| Formula | System | Theory | PE gain (t = 7.81 fs) [eV] | PE gain (t = 17.49 fs) [eV] | PE gain (t = 30.19 fs) [eV] | PE gain (t = 43.3 fs) [eV] | PE gain (t = 61.89 fs) [eV] |
|---|---|---|---|---|---|---|---|
| p(2×2)-reconstructed Ge(100) slab (initially adsorbate-free, tilted dimers) with F added at a surface density of 4.7 nm⁻² | recoil ejection of F from the surface, 5.18 eV F recoil perpendicular to and away from the surface, outermost site, 1 F–Ge surface bond, cell area 1.28 nm², 0 K, one run | r2SCAN molecular dynamics | 1.39 | 2.86 | 3.68 | 4.07 | 4.34 |